Computed values

* Al<sub>2</sub>B<sub>2</sub>P<sub>3</sub>As (P3m1, No. 156): GGA-PBEsol density of states within about 0.2 eV of the Fermi level 0.085 states/eV per atom, shear modulus (Hill average) 53.86 GPa, Young's modulus (Hill average) 137.3 GPa, elastic constant C11 166.2 GPa, elastic constant C12 61.13 GPa, elastic constant C13 47.14 GPa
* Ru<sub>2</sub>PtAg(11-20) surface (R3m, No. 160), 6.8 Å thick film: GGA-PBEsol density of states within about 0.2 eV of the Fermi level 1.183 states/eV per atom
* NbPd, thin film exposing the (101) face, thickness ≈ 9 Å, indexed as {111} in the underlying cubic cell, Ta substituted for the outermost Nb: HSEsol density of states within about 0.2 eV of the Fermi level 0.609 states/eV per atom
* HfZr4C5 (I4/mmm), (110) surface, 7.0 Å film: r2SCAN+SOC density of states within about 0.2 eV of the Fermi level 0.136 states/eV per atom
* EuPdGe3 (I4mm), (100) surface, 8.9 Å film: GGA-PBEsol density of states within about 0.2 eV of the Fermi level 1.041 states/eV per atom, largest spin moment on one atom 6.779 μB
* MgZr<sub>2</sub>Au<sub>3</sub>(101) surface (P4/mmm, No. 123), 11.9 Å thick film: r²SCAN density of states within about 0.2 eV of the Fermi level 0.790 states/eV per atom
* Ag<sub>4</sub>Al<sub>7</sub>(001) surface (C2/m, No. 12), 19.7 Å thick film: r²SCAN density of states within about 0.2 eV of the Fermi level 0.307 states/eV per atom
* Fe<sub>2</sub>Zr<sub>3</sub>Si<sub>4</sub>(010) surface (C2/m, No. 12), 5.8 Å thick film: GGA-PBEsol density of states within about 0.2 eV of the Fermi level 0.821 states/eV per atom, spin polarisation near the Fermi level -4.69 %, largest spin moment on one atom 1.553 μB
* BaFeSi<sub>3</sub>(100) surface (I4mm, No. 107), 10.6 Å thick film: r²SCAN density of states within about 0.2 eV of the Fermi level 0.564 states/eV per atom, spin polarisation near the Fermi level -32.13 %, largest spin moment on one atom 2.594 μB
* NbCo<sub>3</sub>, thin film exposing the (0001) face, roughly 14 Å in thickness, outermost Co sites occupied by Cu: r²SCAN density of states within about 0.2 eV of the Fermi level 0.450 states/eV per atom, spin polarisation near the Fermi level -34.32 %, largest spin moment on one atom 0.813 μB
* Pt2Pd3Zn2 (C2/m), (100) surface, 8.7 Å film: r²SCAN density of states within about 0.2 eV of the Fermi level 0.808 states/eV per atom
* TaW4S8Se2 (Cm), sheet, 2 layers: HSE06+D3(BJ) density of states within about 0.2 eV of the Fermi level 0.181 states/eV per atom